Formula  Symmetry  System  Theory  Result
MnGaSn (101)  I4/mmm, tetragonal  top layer half a plane of Ga, then half a plane of Mn, half a plane of Ga and Sn  r²SCAN  vertical relaxation of surface gallium (negative towards the centre of the slab) -0.18 Å
ordered TiGe1.5Si0.5 (130)  C2221, orthorhombic  top layer Ti2Ge3Si, then Ti2Ge3Si  r²SCAN  vertical relaxation of surface titanium (negative towards the centre of the slab) -0.13 Å; vertical relaxation of surface silicon (negative towards the centre of the slab) -0.14 Å
ScRuPdGa (110)  F-43m, cubic  top layer ScRuPdGa, then ScRuPdGa  r²SCAN  vertical relaxation of surface scandium (negative towards the centre of the slab) 0.13 Å; vertical relaxation of surface ruthenium (negative towards the centre of the slab) -0.15 Å; vertical relaxation of surface palladium (negative towards the centre of the slab) -0.09 Å; vertical relaxation of surface gallium (negative towards the centre of the slab) 0.02 Å
Mg2AsN3 (110)  Cmc21, orthorhombic  top layer N, then MgAsN  r²SCAN  vertical relaxation of surface nitrogen (negative towards the centre of the slab) -0.07 Å